First-principles data

Calculations on Mg2TlSn2As5 in No. 20 with r2SCAN+rVV10 yield a D_calc of 5.18 g/cc, a formation energy with respect to competing phases of 56 meV atom⁻¹ and a cohesive energy per atom of 3.09 eV/atom.